Computed values

| Formula | Symmetry | Theory | Remark | Result |
|---|---|---|---|---|
| tetragonal LiNiBr$_{4}$ | I$\bar{4}$ | AM05 | - | V/N 30.6 Å³ per atom |
| Ti2Ge3C5 | R3m | r2SCAN | doubtful | average electron effective mass 1.26 m_e |